First-principles data

With PBE0-D3(BJ)//ωB97X-D3(BJ), we obtain for the reactant complex of the gas-phase ligand exchange Ni(acac)2 + AlCl3 → Ni(acac)Cl + Al(acac)Cl2 (triplet; acac: acetylacetonate) (remark: not checked against measurements; a ground state's spin is unsure) an enthalpy relative to the separated reactants at 298 K of -162.6 kJ mol⁻¹.

Calculations on the reaction Ru(Me-amd)2(CO)2* → Ru(Me-amd)(CO)2* + Me-amd* on Ru/Si-terminated CsCl-type RuSi(110) (Me-amd: N,N'-dimethylacetamidinate) with harmonic transition-state theory on optB88-vdW//rev-vdW-DF2 (remark: the same calculation in rev-vdW-DF2 missed its lab check on barriers; DFT didn't follow the whole path) yield a log10 of the rate constant of the forward reaction in s⁻¹ at 200 °C of 5.4, a log10 of the rate constant of the forward reaction in s⁻¹ at 300 °C of 6.2, a log10 of the rate constant of the forward reaction in s⁻¹ at 400 °C of 6.8, a log10 of the reverse rate constant in s⁻¹ at 300 °C, per site at unit coverages of -13.4 and a log10 of the reactive sticking probability at 300 °C of -3.9.

With r2SCAN, we obtain for a metal with a share of the trapped electrons at an O vacancy (charge 0) in non-crystalline In–Ga–Zn oxide with [In]:[Ga]:[Zn] = 5:1:3 (remark: such values missed their lab check; a learned potential made the glass; some sites may ionize in a larger cell) a zinc-67 quadrupolar coupling magnitude C_Q averaged across 5 sites where the atom is zinc of 23.4 MHz, a 5-site minimum of the magnitude of C_Q = eQV_zz/h for Zn-67 where the atom in question is Zn of 10.4 MHz, a largest absolute ⁶⁷Zn quadrupole coupling constant C_Q among 5 sites occupied by Zn of 30.5 MHz and a 1σ dispersion in the magnitude of C_Q (e²qQ/h) for ⁶⁷Zn over 5 zinc sites of 8.4 MHz.

Calculations on the gas-phase dissociation LaH(NHMe)2 → La(NHMe)2 + H with B2GP-PLYP-D3(BJ)//ωB97X-D3(BJ) (remark: not checked against measurements) yield a D_0 of 2.79 eV.

With harmonic transition-state theory on rev-vdW-DF2, we obtain for the reaction HCl* → Cl* + H* on Si-terminated CoSi2(111) precovered with 5.4 SiCl per nm² (cell cross-section 1.12 nm^2) (remark: this method missed its lab check on clean surfaces' barriers) a log10 of the rate constant of the forward reaction in s⁻¹ at 200 °C of 10.4, a log10 of the rate constant of the forward reaction in s⁻¹ at 300 °C of 10.7, a log10 of the rate constant of the forward reaction in s⁻¹ at 400 °C of 11.0, a log10 of the reverse rate constant in s⁻¹ at 300 °C, per site at unit coverages of 6.7 and a log10 of the reactive uptake coefficient at 300 °C, excluding site blocking by the layer of -1.0.

With DD-PBE0 on HSE06 geometries, we obtain for the O(N) defect in 2H-AlN (charge 0, spin 1/2, about Cs symmetry, nucleus: Al with 3 N at 1.86 to 1.87 Å and 1 O at 1.87 Å, 3.2 Å from the atom with the most spin) (remark: this charge is never the stable one) a ²⁷Al nuclear quadrupole coupling constant (NQCC) of 11.5 MHz and a N↑ − N↓ in the atom's Voronoi cell of 0.010 electrons.

With HSE06 at r2SCAN's lattice, we obtain for the (Cl(C)–Si(C)) defect complex in 4H-SiC (space group P63mc, hexagonal) (4H polytype, charge +1, Cs symmetry, local vibrational mode: the 2nd highest of 3, in a phonon gap) (remark: its lab check passed, but had no case like this; the structure may be metastable in r2SCAN) a harmonic wavenumber of 684 cm^-1.

Calculations on GaP (space group F-43m, cubic) (tensile axis ∥ [100], all other σ_ij = 0) with r2SCAN yield a true tensile stress at 15% strain of 17.2 GPa, a true tensile stress at 17.5% strain of 19.9 GPa, a true tensile stress at 20% strain of 22.2 GPa, a true tensile stress at 22.5% strain of 24.3 GPa, a true tensile stress at 25% strain of 26.0 GPa and a true tensile stress at 27.5% strain of 27.2 GPa.

With HSE06-D3//r2SCAN+rVV10, we obtain for SiH(NMe2)3 adsorbed on fluorinated α-Al2O3(0001), with 15.3 bridging F per nm² (coverage 0.73 per nm², intact) (remark: not checked against measurements) an adsorption energy E_ads (negative = exothermic) of -0.60 eV.

With PBEsol, we obtain for Zn diffusing interstitially in diamond cubic Si (space group Fd-3m, cubic) (path: the lowest for long-range travel, charge 0) (remark: the same calculation in r2SCAN missed its lab check) a lowest principal component of the activation elastic dipole tensor, transition state minus the orientation average of the ground state (positive if the crystal expands) of -9.0 eV, a ΔP_2 (ΔP_1 ≤ ΔP_2 ≤ ΔP_3), principal values of the saddle-point elastic dipole minus the orientation-averaged ground-state dipole, positive = expansive of 6.0 eV and a highest principal value of the activation elastic dipole tensor (saddle point minus orientation-averaged ground state, positive for expansion) of 6.0 eV.

Calculations on the hydrolytic cleavage of the Si-C bond in aqueous Si(CH3)3-CH3 (a cluster representing a low-k OSG dielectric) (3 further explicit waters, in pure water, dissociative path) with ωB97M-V/SMD//B3LYP-D4 (remark: this method missed its lab check) yield a ΔE_el(separated reactants → reactant complex) of -18.6 kJ mol⁻¹, an electronic energy of the first transition state relative to the separated reactants (Si-C breaks and H transfer) of 190.4 kJ/mol, an electronic energy of the intermediate relative to the separated reactants (with the bond broken and nothing in its place) of 194.2 kJ/mol and an E_elec(PC) rel. to isolated reactants of -110.9 kJ mol⁻¹.

With r2SCAN, we obtain for ordered Cd-for-Ga substitution (1 per 8 Ga sites) in GaN (space group P63mc, hexagonal) (wurtzite-type, uncharged Ga7CdN8 cell in space group P3m1, under pure shear stress along [-12-10] on (10-10), remaining stresses relaxed) (remark: run without spin, though a magnetic state lies lower at the highest stress) a bond distance r_Ga–N (bond with the largest elongation, shear strain 17.5%) of 2.029 angstrom, a bond distance r_Ga–N (bond with the largest elongation, shear strain 21%) of 2.044 angstrom, a bond distance r_Ga–N (bond with the largest elongation, shear strain 24.5%) of 2.061 angstrom and a bond distance r_Ga–N (bond with the largest elongation, shear strain 28%) of 2.088 angstrom.

Calculations on the gas-phase reaction Mo(OEt)5 → Mo(OH)(OEt)4 + C2H4 with r2SCAN-D4//PBE0-D3(BJ) (remark: not checked against measurements) yield a ΔH^‡(298 K), single step of 223.7 kJ mol⁻¹.

With transition-state theory on r2SCAN+rVV10, we obtain for the reaction GeH4 → GeH3* + H* (with the H going to the surface's O) on amorphous HfO2 with 6.7 OH per nm² (1.19 nm² cell, gas at 10 Pa) (remark: this method missed its lab check on sticking probabilities; one patch of a glass that a learned potential made; other bonds change too; with estimated vibrations) a log10 of the prefactor of the reaction from the adsorbed state in s⁻¹ at 250 °C of 10.3 and a log10 of the rate constant from the adsorbed state in s⁻¹ at 250 °C of 2.3.

With ωB97M-V/SMD//B3LYP-D4, we obtain for the intermediate in the aqueous cleavage of the Si-Si bond of Si(SiH3)(OH)2-SiH3 (a cluster model of silicon) by water (helped by H3PO4) (3 further explicit waters, etchant at 1 mol/L, direct path with no adduct; at this point: with the bond broken and a new group on the center) an IAO net charge q(Si) of the central atom of 1.53 e and an IAO partial charge of the leaving silicon atom of -0.21 e.

Calculations on cyclo[CH2CH2CH2CH2CH] on the Ni termination of δ-Ni2Si(100) (cell axes b < a < c) with rev-vdW-DF2 (remark: this method missed its lab check) yield a reaction energy of formation from gaseous CH4 and gaseous H2 of 3.28 eV.

With HSE06 on r2SCAN geometries, we obtain for an In atom (bonded to 4 O at 2.02 to 2.08 Å) in non-crystalline In–Ga–Zn oxide with [In]:[Ga]:[Zn] = 1:3:2 (defect-free, melt-quenched sample 7) (remark: such values missed their lab check, which had only other elements; a learned potential made the glass) a ¹¹⁵In quadrupolar coupling constant C_Q of 114 MHz.

Calculations on the gas-phase reaction WO(NEt2)4 → WO(NEt2)3 + NEt2 with a collision-limit estimate on ωB97M(2)//PBE0-D3(BJ) (remark: not checked against measurements) yield a maximum possible log10 k∞ at 200 °C, k∞ in s⁻¹ of -5.3, a maximum possible log10 k∞ at 300 °C, k∞ in s⁻¹ of -0.5 and a maximum possible log10 k∞ at 400 °C, k∞ in s⁻¹ of 2.9.

Calculations on the Si(i) defect in TiSi2 (space group Fddd, orthorhombic) (axes labelled so that c > b > a) with r2SCAN (remark: not checked against measurements) yield a migration volume along a of 0.7 Å³, an attempt frequency for hops along the a axis (Vineyard theory) of 1.2 THz and an imaginary mode frequency at the transition state (absolute value), hop along a of 1.2 THz.

With r2SCAN, we obtain for an In atom (bonded to 5 O at 2.00 to 2.63 Å) in non-crystalline In–Ga–Zn oxide with [In]:[Ga]:[Zn] = 4:1:1 (defect-free, melt-quenched sample 2) (remark: such values missed their lab check, which had only other elements; a learned potential made the glass) a ¹¹⁵In quadrupolar coupling constant C_Q of 171 MHz and an EFG tensor asymmetry of 0.23.

With r2SCAN, we obtain for the (Al(Ga)–Va(Ga)) defect complex in ZnGaInO4 (space group P2/m, monoclinic) (Ga and Zn ordered in rows, charge -3, atom: Ga with 5 O at 1.87 to 2.02 Å, 3.0 Å from the defect) a net Bader charge on Ga in the ground state of 1.92 e and a Δq_Bader(Ga) relative to the pristine bulk of -0.01 e.

With vdW-DF2, we obtain for O2 on a (2×2)-O overlayer at fcc hollows on Ir(111), θ_O = 1/4 ML (0.98 intact molecules per nm²) (remark: not checked against measurements) an adsorption energy E_ads (negative = exothermic) of -1.01 eV.

With HSE06 on r2SCAN geometries, we obtain for a Zn atom (bonded to 4 O; 3.10 Å from the defect) at interstitial H (charge -1; as a hydroxyl; nearest metals Ga at 2.5 Å, In at 2.7 Å, Ga at 2.8 Å, In at 3.0 Å and Zn at 3.1 Å) in amorphous In-Ga-Zn oxide (In:Ga:Zn = 1:1:2) (remark: such values missed their lab check; a learned potential made the glass; the structure isn't a minimum in HSE06; metals trap two of the electrons, and in HSE06 such forms are almost never as stable as charge +1; includes a lasting rearrangement of the glass) a C_Q(⁶⁷Zn) of 35.3 MHz.

Calculations on the etch step (*O)2SiF2 + HCl(g) → (*O)SiClF2 + *OH (HCl breaking the Si-O back bond; once the site has reacted with 1 HF) on amorphous SiO2 surface with an OH density of 4.1 nm⁻² (starting geometry around one Si atom: Si-F bonds of 1.57 and 1.57 Å, Si-O bonds of 1.61 and 1.61 Å, in a cell of 1.45 nm²) with r2SCAN+rVV10 (remark: this method missed its lab check on barriers; one patch of a glass that a learned potential made; one site of one small amorphous model; the surface is metastable, as it has a lower form) yield an E_a from the adsorbed state of 1.36 eV, an energy of the transition state relative to the isolated reactants of 0.84 eV and a reverse reaction barrier of 0.87 eV.